r2SCAN+rVV10 gives tetragonal (P42/nmc) HfO2 with Tm on 12.5% of the cation sites and compensating vacancies on 3.12% of the O sites (stress-free, one quasi-random Hf28Tm4O62 cell) (remark: the tetragonal cell is distorted, and is tetragonal only on average; the cell is held, and may deform if free; the atoms moved further after the cell was relaxed, which leaves some stress; nearer to cubic than to tetragonal) an effective infrared-active mode frequency of 266 cm⁻¹.